GGA-PBEsol predicts that BaCuInSn2 (Imm2) has an average volume per atom of 25.7 Å^3/atom.